Al segregated at the Σ5 (310)[001] symmetric tilt grain boundary in fcc Ir, solute coverage of one atom per 0.94 nm²; DFT-r2SCAN (remark: not checked against measurements); free-surface segregation energy from a substitutional site in bulk Ir (negative if bound) (solute at its most stable site on either fracture surface) -0.89 eV
bixbyite In2O3 in Ia-3, Ni on In's site, in its lowest form at each charge; DD-r²SCAN (remark: not checked against measurements); transition level above valence band (+1/0) 1.31 eV; pressure coefficient of the transition level's height above the valence band (+1/0) 20 meV/GPa; pressure coefficient of the transition level's depth below the conduction band (+1/0) 15 meV/GPa
B2 MgRh; PBEsol + Boltzmann transport (remark: the same calculation in r2SCAN missed its lab check); electron mean free path at 295 K, as ρλ over the phonon-limited resistivity 15.3 nm; current-weighted electron mean free path at 295 K 16.4 nm
isolated Ti⁰–Te⁰ atom pair, lowest state identified, spin-unrestricted SCF; scalar-relativistic LDA (remark: unlike r2SCAN's); net number of unpaired spins (1.1 Å apart) 0.00; net number of unpaired spins (1.3 Å apart) 2; net number of unpaired spins (1.4 Å apart) 2
Ta(CH3)* → Ta* + CH3* step on silicon-terminated TaSi2(10-12); r²SCAN+rVV10//rev-vdW-DF2 (remark: the same calculation in rev-vdW-DF2 missed its lab check; an earlier saddle may be higher; no saddle, and the path may rise further); energy of the proposed path's top above the adsorbed reactant 0.52 eV
P42/nmc Ce:ZrO2 (12.5% Ce on the cation sublattice, dopants filling adjacent (100) cation planes in sequence, indexed in the polar-phase cell), Zr28Ce4O64 cell at its equilibrium lattice parameters; HSE06 on r²SCAN+rVV10 geometries (remark: the same calculation in r2SCAN+rVV10 missed its lab check); energy relative to the polar Pca21 phase 15.5 meV per formula unit
gas-phase dissociative electron attachment e⁻ + HMe-amd → Me-amd⁻ + H, parent molecule: N,N'-dimethylacetamidine; PBE0-D3(BJ)//ωB97X-D3(BJ) (remark: not checked against measurements); thermochemical threshold energy at 0 K 2.32 eV
S substituting for Al at the Σ9 (221)[1-10] symmetric tilt grain boundary in CsCl-type NiAl, substituting for Al 2.5 Å from the boundary plane, one solute atom per 0.74 nm²; DFT-r2SCAN (remark: not checked against measurements); segregation energy from a substitutional site in bulk NiAl (negative if bound) -0.93 eV
underdense amorphous InGaZnO4 of density 5.24 g/cm³, O atom (bonded to 3 In; 2.73 Å from the defect) at interstitial H (charge -1; as H on metal; nearest metals Ga at 1.6 Å, Zn at 2.4 Å, Zn at 2.4 Å, Zn at 2.8 Å and In at 3.0 Å); LAK on r²SCAN geometries (remark: such values missed their lab check; a learned potential made the glass; usually not the lowest form at this charge); quadrupole coupling C_Q of ¹⁷O 2.46 MHz
α-quartz SiO2, Si self-interstitial, charge +3, spin 1/2, about C1 symmetry, nucleus: Si with 3 O at 1.58 to 1.78 Å and 1 Si at 2.61 Å, part of the defect and with the most spin; PBEsol on HSE06 geometries (remark: this charge is never the stable one; the isotropic part lacks core polarization); isotropic ²⁹Si hyperfine coupling a -1812 MHz; axial ²⁹Si hyperfine coupling b (A∥ = a + 2b) -49.0 MHz
aqueous oxidation of the Si-Si bond of SiH(GeH3)(SiH3)-SiH3 (a cluster model of SiGe) by peracetic acid, oxidation in a single elementary step, 1 molar etchant, 3 more waters included explicitly; ωB97M-V/SMD//B3LYP-D4 (remark: this method missed its lab check); Gibbs energy barrier at 25 °C (largest rise from the reactants or any minimum reached first) 114.3 kJ/mol; log10 of the Eyring rate per bond in s⁻¹ (25 °C, 1 mol/L of etchant) -7.2; log10 of the second-order Eyring rate constant per bond in L mol⁻¹ s⁻¹ (25 °C, dilute limit) -7.2
reactant complex of the gas-phase abstraction Ni(tmeda)Cl2 + H → Ni(CH3N(CH2)CH2CH2N(CH3)CH3)Cl2 + H2, doublet; tmeda: tetramethylethylenediamine; PBE0-D3(BJ)//ωB97X-D3(BJ) (remark: not checked against measurements); enthalpy at 298 K relative to the separated reactants -98.1 kJ/mol